hydroxylated α-cristobalite SiO2(101) (single silanols, 4.9 OH/nm²), band of the Si-O stretch of OH bonded to Si (mixed with the motion of the slab's own bonds; the higher in wavenumber of 2 such; one mode per cell) at the reacting site before the step O-HfCl3* + H2O → O-HfCl2(OH)* + HCl (earlier: HfCl4 binds at O-H and loses Cl as HCl), 1.6 nm² supercell by r2SCAN+rVV10 (remark: not checked against measurements) -> absolute IR intensity A per cell (E-field perpendicular to the surface) 5.1 km/mol